Simulation summary

r2SCAN meta-GGA run on CuFSe (Pmn21) finished: ε_2 at 3 eV excluding the intraband (Drude) term = 6.9, ε_2 at 5 eV excluding the intraband (Drude) term = 1.4